DFT results

formula & symmetry & method & highest polar longitudinal frequency [cm-1] \\
\hline
RbB5O6(OH)4·2H2O & Aea2 & r²SCAN and r²SCAN+rVV10 & 3551 \\
monoclinic Ba$_2$Sc$_2$(B$_2$O$_5$)(BO$_3$)$_2$ & C2/c, #15 & r2SCAN & 1437 \\
orthorhombic trivanadium heptoxide & Pmmn, #59 & r²SCAN+U+rVV10 and HSE06 & 1112 \\
C8H20Br2CoO6 & P-1 & r²SCAN+rVV10 and HSE06 & 3444 \\
triclinic vanadium fluorophosphate & P$\bar{1}$, #2 & r²SCAN+U and HSE06 & 1241 \\
cordylite (NaBaCe$_2$(CO$_3$)$_4$F) & - & r²SCAN+U and HSE06 & 1564 \\
cubic Co$_3$FeS$_4$ (cobalt iron sulfide) & P$\bar{4}$3m, #215 & r²SCAN+U and HSE06 & 373 \\
monoclinic CaN (calcium nitride) & C2/m, #12 & r²SCAN and HSE06 & 523 \\
Ag2InBS4 & I-4 & r2SCAN & 621 \\
triclinic BaAg$_2$GeTeS$_3$ & P1, #1 & r²SCAN and r²SCAN+rVV10 & 404 \\
monoclinic GdWO$_4$Cl & C2/m, #12 & r²SCAN and HSE06 & 1003 \\
HfB2O5 & P21/c & r2SCAN & 1314 \\
triclinic PrMnGeO$_5$ & P$\bar{1}$, #2 & r²SCAN+U and HSE06 & 824 \\
tetragonal SnGeSi$_2$ & I$\bar{4}$2d, #122 & r2SCAN & 394 \\
Cs2CoO3 & Cmce & r²SCAN+U and HSE06 & 726 \\
In2IrO6 & P42/mnm & PBEsol+U & 681 \\